{"compound": "orthorhombic ordered MgSn0.5Ge0.5N2", "space_group": "Pmn21", "system": "(010) surface plane, terminated by Mg2N2 over SnGeN, from the bulk band edges", "method": "HSE06", "CBM depth below vacuum [eV]": 2.79}